First-principles data

When the ligand transfer F* + Zn(C2H5)2 → C2H5* + ZnF(C2H5), which hands C2H5 to a top Hf atom (originally bonded to 5 F and 1 O) on amorphous HfO2 with 6.7 F per nm² (1.19 nm² cell) is calculated with r2SCAN+rVV10 (remark: one patch of a glass that a learned potential made; the surface is metastable, as it has a lower form), the ZPE correction to the activation energy from the adsorbed state is -0.02 eV, the zero-point correction to the apparent activation barrier, measured from the separated reactants is -0.01 eV, the zero-point correction to the adsorption energy before reaction is 0.02 eV and the zero-point vibrational energy correction to the overall reaction energy, separated reactants to separated products is -0.01 eV. We ran RPBE//r2SCAN+rVV10 on initially bare Cu(111), after adsorbing 4.6 O per nm² (0.66 nm² cell) (remark: r2SCAN+rVV10 missed its lab check on level shifts) and found that its WF is 5.46 eV and its work function change relative to the unmodified surface is 0.80 eV. When flake-C10 adsorbed on Ir(111) (flake-C10: two fused rings of six bare carbon atoms) is calculated with r2SCAN+rVV10//rev-vdW-DF2 (remark: the same calculation in rev-vdW-DF2 missed its lab check), the formation energy (reference species: CH4(g), H2(g)) is 19.28 eV. We ran r2SCAN meta-GGA on interstitial H in amorphous In-Ga-Zn-O with an In:Ga:Zn atomic ratio of 1:2:1 (q = 0, H–Ga = 1.68 and 1.83 Å, nearest O at 2.43 Å from H) (remark: a learned potential made the glass) and found that its Bader charge of H is -0.38 e. When gaseous Ti(NMe2)2(OiPr)2 is calculated with PBE0-D3(BJ), the Ti-N bond distance, center to ligand is 1.890 Å, the Ti-O bond distance, center to ligand is 1.797 Å, the partial charge on the central Ti from IAO population analysis is 1.40 e and the QTAIM atomic charge q(Ti) at the central atom is 2.21 e. When randomly placed interstitial H atoms in Mo (Im-3m) (12.0 defects per 100 lattice sites) is calculated with r2SCAN on PBEsol geometries, the rough proportion of the projected density of states (PDOS) at the Fermi energy due to molybdenum is 100 % and the rough proportion of the projected density of states (PDOS) at the Fermi energy due to hydrogen is 0.0 %. When Mo3 on θ-TaN(0001) terminated by a full NH layer in place of the next N (non-reacted adsorption configuration) is calculated with DFT (PBEsol) (remark: the same calculation in r2SCAN+rVV10 missed its lab check; rests on an intact structure that is metastable against reacting with the surface; an idealized termination), the energy of the heaped or upright form less the flat-lying form is -2.52 eV. When SrSn3 (R-3m) (r2SCAN-relaxed structure) is calculated with HSE06 + Boltzmann transport with a constant relaxation time (remark: the same calculation in r2SCAN missed its lab check on Hall coefficients for a constant mean free path), the low-field Hall coefficient R0 for H ∥ a at T = 295 K is 7.57 ×10⁻¹⁰ m³/C, the ordinary weak-field Hall coefficient at 295 K with the field along the c axis (negative for electron-like carriers) is 7.29 ×10⁻¹⁰ m³/C and the directional mean of the ordinary Hall coefficient for ωcτ ≪ 1 at 295 K (RH < 0 for electrons) is 7.48 ×10⁻¹⁰ m³/C. We ran LAK on r2SCAN geometries on an O atom (bonded to 3 Ga at 1.80 to 1.98 Å) in Ga2O3 in the amorphous state (defect-free, melt-quenched sample 3) (remark: such values missed their lab check; a learned potential made the glass) and found that its C_Q (e²qQ/h) of ¹⁷O is 4.51 MHz. When an additional molybdenum atom in the amorphous Ti37Al27C36 matrix (inserted into the largest voids, then relaxed, average over sites) is calculated with PBEsol on r2SCAN geometries (remark: not checked against measurements; a learned potential made the glass), the solution energy with bulk molybdenum as the reference state is 0.09 eV. We ran r2SCAN meta-GGA on Ti-doped m-ZrO2 (P21/c), 9.38 cat% Ti (cell and ions relaxed to zero stress, single Zr29Ti3O64 SQS cell) (remark: not checked against measurements) and found that its shortest edge length of the pseudo-cubic unit cell is 5.126 Å, its second-longest pseudocubic lattice parameter is 5.190 Å and its length of the longest pseudocubic cell edge is 5.325 Å. We ran HSE06 on r2SCAN+rVV10 geometries on layered hexagonal Al0.75Sc0.25N doped with 4.17 cat% La, held flat (cell and ions relaxed to zero stress, single Al34Sc12La2N48 SQS cell) (remark: not checked against measurements) and found that its VBM position with the wurtzite VBM as zero, anion-aligned is 0.92 eV and its CBO with respect to the wurtzite phase (anion-aligned, positive if higher than in wurtzite) is -0.29 eV. When a hydrogen interstitial in Si-I (charge 0, spin 1/2, about D3d symmetry, nucleus: Si with 4 Si at 2.36 Å, 6.64 Å from the atom with the most spin, mean of 2 alike) is calculated with r2SCAN on HSE06 geometries (remark: this charge is never the stable one; probably depends on the cell's size; the isotropic part lacks core polarization), the Fermi-contact hyperfine coupling a for silicon-29 is -7.43 MHz and the anisotropic ²⁹Si hyperfine constant b (A∥ = a + 2b) is -0.04 MHz. When the gas-phase dissociation WOCl4(OMe2)⁺ → WOCl3(OMe2) + Cl⁺ is calculated with ωB97M-V//ωB97X-D3(BJ) (remark: not checked against measurements), the energy change on dissociation at 0 K is 5.63 eV. When ZrCp(NMe2)3 adsorbed on α-cristobalite SiO2(101) with 2.4 OSiMe3 and 2.4 OH per nm² (intact molecule, surface coverage 0.61 nm^-2) is calculated with r2SCAN+rVV10 (remark: distant slab atoms move, so it may depend on the cell's size; one of several forms of this termination), the min. nonbonded d(Zr···H), Zr in adsorbate, H in surface is 3.46 Å, the largest Zr-C bond length change, adsorbed minus free molecule is -0.052 Å and the largest Zr-N bond length change, adsorbed minus free molecule is 0.031 Å. When Cl_Se point defect in suspended monolayer 2H-MoSe2 is calculated with HSE06 hybrid DFT (remark: the spin is unsure; such sites, shapes and spins missed their lab check), the total spin magnetization for charge state -1 is 2 μB.